Calculated properties

AbC CaB-stacked ZrSSe on SnSe2, with ZrSSe ordered Se-Zr-S from the bottom, stacking order: bottom → top, anions: uppercase, in-plane lattices: strained to match by LDA (remark: not checked against measurements) -> interlayer sliding energy measured from the AbC AbC registry 90.88 meV per unit cell, interlayer spacing d (between the facing atomic planes) 3.530 angstrom, potential step (top vacuum minus bottom vacuum) -92.7 mV
reaction chd* → cyclo[CH2CHCHCHCHCH]* + H* on Ru(0001) precovered with 1.3 hfac per nm², 1.59 nm² cell, chd: 1,3-cyclohexadiene, hfac: hexafluoroacetylacetonate by optB88-vdW//rev-vdW-DF2 (remark: the same calculation in rev-vdW-DF2 missed its lab check on clean surfaces' barriers; any barrier to entering the layer is left out) -> E_TS − E(gas-phase reactant) -2.54 eV
(0001)-oriented hexagonal La2O3 with a hydroxylated surface carrying 10.0 OH sites per nm², surface O atom (bonded to 2 La, and to Si of the adsorbate; 0.1 Å above the adsorbate-free surface's top heavy atom) beside reacted SiHCl3 (split into Cl2HSi (on O) and Cl (on La)), adsorption density 0.83 nm⁻² by HSE06 ΔSCF on r²SCAN+rVV10 geometries (remark: its lab check passed, but had no case like this; one of several forms of this termination; the surface is metastable, as it has a lower form; other products may be lower; a little less sure, as it converged slowly) -> O 1s BE (vs. E_vac of the adsorbate-free surface, one-point calibration to experiment) 534.46 eV
alpha-Al2O3, Ca_Al–Y_Al complex, charge -1, atom: Ca with 6 O at 2.06 to 2.34 Å, part of the defect by PBEsol ΔSCF on r²SCAN geometries (remark: such values missed their lab check, which had only other elements) -> Ca 2p binding energy minus that of calcium substituting for aluminum in charge state -1 0.06 eV
interstitial H near the a-La2O3/a-HfO2 interface, distance to interface 1 = 0.1 Å, in a-La2O3, CN(O) = 1 at q = +1, CN(Hf) = 1 and CN(La) = 2 at q = -1 by HSE06 (remark: one site in one model) -> net magnetic moment (spin only) in charge state -1 0.00 μ_B, distance from the H atom to its nearest bonded neighbor, Hf, in the -1 charge state 2.073 angstrom, q_IAO(H), charge state -1 -0.28 e
otherwise uncovered (10-10) surface of InN, reaction C2H5* + H* → C2H6(g) (recombinative desorption) at two bonded surface atoms (In-C2H5 and N-H), periodic surface cell, 1.61 nm² by transition-state theory on rev-vdW-DF2//r²SCAN+rVV10 (remark: r2SCAN+rVV10 missed its lab check on barriers) -> log10 of the rate constant in s⁻¹ at 400 °C -3.1, log10 of the rate constant in s⁻¹ at 550 °C -0.1, log10 of the rate constant in s⁻¹ at 700 °C 2.0
HCO adsorbed on Mo(321) with a precoverage of 3.6 N(CH3)2 nm⁻², cell cross-section 1.11 nm^2 by rev-vdW-DF2 -> d_min(C–Mo), adsorbate C to surface Mo 2.11 angstrom, d_min(O–Mo), adsorbate O to surface Mo 2.09 angstrom, d(C–H) in the adsorbate 1.11 angstrom, d(C–O) in the adsorbate 1.43 angstrom
gaseous AlH3(NH3), name: amminetrihydridoaluminium by binary-encounter-Bethe (BEB) theory on G0W0 levels//ωB97X-D3(BJ) (remark: not checked against measurements) -> 100 eV total electron ionisation (EI) cross-section 7.31 Å², 200 eV total electron ionisation (EI) cross-section 5.48 Å², 500 eV total electron ionisation (EI) cross-section 3.08 Å², 1000 eV total electron ionisation (EI) cross-section 1.84 Å²